According to r²SCAN, monoclinic ZnSnSbP (Cc) has a theoretical density of 5.242 g/cm3, a mean NN distance of 2.486 Å, an average nearest-neighbor distance around Sb (CN = 4) of 2.730 Å and an average nearest-neighbor distance around P (CN = 4) of 2.466 Å.

According to PET-OMat-S (machine-learned potential), rhombohedral Mn2NiAuSb2 (R3m) has a bulk modulus B_0 of 89 GPa.

At the GGA-PBE level, W substituting for Ta in VTaC2 (R-3m) (1 in 7) shows an energy of substitution of 1.49 eV.

At the LDA level, a (10-10)-oriented film of NiCdSn2 (thickness: approx. 7 Å, indexing: ordered cell, substitution: Ga for outermost Sn) shows a work function φ of 4.28 eV.

At the GGA-PBE level, wurtzite MgTe(10-10) (P63mc) (7.9-Å-thick slab) shows an ionisation energy of 5.83 eV.

According to GGA-PBEsol, rhombohedral AlBN2(11-20) (R3m) (7.1-Å-thick slab) has a mean NN distance of 1.593 Å, a film thickness t from the outermost nuclear positions of 5.973 Å and a shortest nearest-neighbor distance of 1.456 Å.

According to PBE+U, rhombohedral ScLaBiFeO6 (R3) (remark: not the ground state) has a harmonic mean of the directional hole effective masses of 1.547 mₑ and a largest local spin magnetic moment μ_spin of 4.102 Bohr magnetons.

At the LDA level, chalcopyrite LiGaSe2 shows a harmonic mean of the directional hole effective masses of 0.420 mₑ.